Calculated properties

At the scalar-relativistic LDA level, the Cl–Kr pair (neutral atoms, isolated) (lowest electronic state found, head-on collision, by centre-of-mass energy) (remark: not checked against measurements) shows a distance of closest approach at 1000 eV of 0.529 angstrom and a distance of closest approach at 3000 eV of 0.3539 angstrom.